DFT results

[BLYP] palladium nickel boride (PdNi2B) in Cmcm, (001) in-plane biaxial strain of +1%: DOS near EF (about ±0.2 eV) = 0.621 states/eV per atom
[rMS-RPBEl] intermetallic UNi4Al in F-43m: DOS near EF (about ±0.2 eV) = 1.465 states/eV per atom
[r²SCAN] intermetallic Cu6InSn in P-6m2, (0001)-plane biaxial strain: +1.5%, cell clamped out of plane: DOS near EF (about ±0.2 eV) = 0.301 states/eV per atom, E(ε) − E(0) = 4.302 meV per atom, mean in-plane stress σ∥ (positive = tensile) = 3.566 GPa
[vdW-DF3-opt2] V5Ru3 in P4/mmm, +0.75% biaxial strain in the (001) plane: DOS near EF (about ±0.2 eV) = 1.125 states/eV per atom
[r²SCAN] intermetallic CuSn2 in Fm-3m, with the lattice vectors of IrSn2 (remark: doubtful): DOS near EF (about ±0.2 eV) = 0.431 states/eV per atom, mean Fermi velocity ⟨vF⟩ = 11.70 10⁵ m/s
[v2-sregTM] intermetallic La2RhPt3Sn4 in P-4m2, under 4 GPa pressure: DOS near EF (about ±0.2 eV) = 0.630 states/eV per atom
[BLYP] BaSrScRuO6 in F-43m (remark: not the ground state): DOS near EF (about ±0.2 eV) = 0.204 states/eV per atom, electron spin polarization in an energy window around EF = 49.72 %, largest on-site spin moment = 1.414 μ_B
[optB88-vdW] intermetallic RhAgIr6 in P4/mmm: DOS near EF (about ±0.2 eV) = 1.355 states/eV per atom